First-principles data

PET-OMat-S (machine-learned potential) run on tetragonal FeCo2Pt intermetallic (#123), neutral Co-on-Pt antisite, 32-atom cell, from the pure elements finished: formation energy E_f = 0.6 eV
OFR2 run on monoclinic S4Se4SnW3 (#6) finished: electronic DOS in a window of about ±0.4 eV centered on the Fermi energy = 0.222 states/eV per atom
hybrid DFT (HSE06) run on tetragonal ScHfPd4Pt2 intermetallic (#115) finished: theoretical VBM–CBM gap = 0.0 eV
r2SCAN+D3(BJ)+SOC run on monoclinic AsLa4PSb2 (#10), substitutional S on the Sb site (site 2 of 2), 1 in 8 finished: electronic DOS in a window of about ±0.4 eV centered on the Fermi energy = 0.150 states/eV per atom
BEEF-vdW run on hexagonal TaV2 intermetallic (#194), (10-10) facet, 13.1 Å film finished: vacuum work function = 4.3 eV
r2SCAN+SOC run on CaBe2Ge2-type Pd2Sb2Sr, (1 0 0) facet, 13.9 Å film finished: electronic DOS in a window of about ±0.2 eV centered on the Fermi energy = 0.453 states/eV per atom
PET-OMat-S (machine-learned potential) run on cubic gallium selenide Ga3Se4 (#215), neutral vacant Se site, 28-atom cell, Se-rich finished: formation energy E_f = -0.3 eV
DFT (r2SCAN) run on monoclinic BaO16Pb7Si4 (#6) finished: formation enthalpy = -2.2 eV per atom
hybrid DFT (HSE06) run on TaWO4, (100) film, about 8 Å thick ({001} on the underlying tetragonal axes), with Ru for the outermost Ta finished: maximum spin magnetic moment on a single atom = 0.625 μ_B
vdW-DF2 run on TaMo5Ir6 (Pmm2) (remark: doubtful: it includes the strain energy of another functional's geometry) finished: ΔH_mix relative to MoIr (Pmma) and TaIr (Pmma) = -7.814 meV per atom
DFT-PBEsol run on trigonal ScAgGa intermetallic (#157), substitutional Au on the Ag site (next to 3 Ga and 6 Sc), 1 in 9 finished: substitution energy E_sub = -1.1 eV
r2SCAN0 run on Ge (P42/mnm), neutral Ge vacancy (site 1 of 2), 48-atom cell (remark: doubtful: the k-mesh, or the interpolation on it, may be too coarse) finished: cell spin magnetic moment = 0.000 μ_B, maximum spin magnetic moment on a single atom = 0.000 μ_B
DFT (r2SCAN) run on monoclinic CoPd4 intermetallic (#12) finished: spin polarization near EF = -44.69 %, maximum spin magnetic moment on a single atom = 2.236 μ_B
DFT (r2SCAN) run on rhombohedral lanthanum yttrium bismuth telluride LaYBiTe (#160), (11-20) facet, 4.5 Å film finished: vacuum work function = 3.0 eV
DFT (r2SCAN) run on monoclinic AcCFN2 (#11), (0 1 0) facet, 12.3 Å film finished: theoretical VBM–CBM gap = 3.9 eV
PBEsol+DMFT run on monoclinic Co3NiAg2Al15 intermetallic (#8) finished: largest long-lived d-shell local moment in the paramagnetic state = 0.345 μ_B, largest instantaneous d-electron local moment = 1.386 μ_B, quasiparticle mass enhancement factor m*/mb = 1.457
PET-OMat-S (machine-learned potential) run on cubic SrPtIn intermetallic (#198), (0 0 1) facet, 10.5 Å film finished: surface formation energy = 0.6 J/m²
GW (G₀W₀@r2SCAN) run on reidite (O4SiZr), substitutional Co on the Si site, 1 in 4 finished: theoretical E_gap (HOMO-LUMO) = 2.042 eV
DFT-PBEsol run on FeBiO4 (I41md), neutral O vacancy (2-fold site), 36-atom cell, from the pure elements finished: formation energy E_f = 1.5 eV
DFT (r2SCAN) run on monoclinic CaMg3Zn intermetallic (#11), (0 1 0) facet, 8.5 Å film finished: vacuum work function = 3.4 eV
hybrid DFT (HSE06) run on monoclinic copper tungsten oxide CuWO4 (#14), (0 0 1) facet, 5.3 Å film (remark: not the ground state) finished: mean nearest-neighbor separation = 1.794 angstrom, z_max − z_min of the slab's atomic positions = 5.313 angstrom, min. internuclear distance = 1.768 angstrom
PET-OMAD-S+D3(BJ) (machine-learned potential) run on triclinic Bi3S4Sb3Te5 (#1) finished: frequency of the lowest Γ-point optical mode (negative values denote imaginary frequencies) = 40.59 cm-1
PBEsol+U run on monoclinic yttrium vanadium oxide Y2VO5 (#15), substitutional Nb on the vanadium site, 1 in 4 finished: cell spin magnetic moment = 4 μ_B, maximum spin magnetic moment on a single atom = 1.812 μ_B
hybrid DFT (HSE06) run on TaW2Mo (P4mm), (110) surface, 6.7 Å film (remark: doubtful: it includes the strain energy of another functional's geometry) finished: surface formation energy = 3.6 J/m²
DFT-PBEsol run on hexagonal barium aluminum gallium oxide BaAlGaO4 (#173) finished: formation enthalpy = -2.7 eV per atom
DFT (LDA) run on CoAl2S4 (I41/amd) (remark: not the ground state) finished: maximum spin magnetic moment on a single atom = 2.105 μ_B
DFT-PBEsol run on hexagonal C2PSnTa4 (#187) finished: frequency of the lowest Γ-point optical mode (negative values denote imaginary frequencies) = 74.11 cm-1
hybrid DFT (HSE06) run on MgMnAu2 (Fm-3m) finished: net magnetic moment μ = 1.2 μB/atom
DFT (r2SCAN) run on scandium tantalum niobium germanide Sc2TaNbGe2, (001)-oriented slab, about 15 Å thick finished: theoretical VBM–CBM gap = 0.0 eV
hybrid DFT (HSE06) run on monoclinic scandium silver tin selenide ScAgSn2Se4 (#10), neutral Sc-on-Sn antisite (site 2 of 2), 32-atom cell finished: theoretical width of the largest electronic gap close to EF = 1.000 eV, theoretical E_gap (HOMO-LUMO) = 0.000 eV
DFT (r2SCAN) run on monoclinic As2Ga5N2P (#8), neutral vacant N site (site 1 of 2), 30-atom cell, from the pure elements finished: formation energy E_f = 1.2 eV
hybrid DFT (HSE06) run on Hg3Zn5Te8 (Cm), Cu substituting for Zn (site 3 of 4), 1 in 10 finished: substitution energy E_sub = 1.3 eV